monoclinic Mg3Zn2CdO6 (space group Pm)
functional: r²SCAN
enthalpy of mixing ΔH_mix from the Pm end members MgZnO2 and MgCdO2: 7.04 meV per atom

Mg3ZnCd2O6 (space group Pm)
functional: GGA-PBEsol
enthalpy of mixing ΔH_mix from the Pm end members MgZnO2 and MgCdO2: 0.381 meV per atom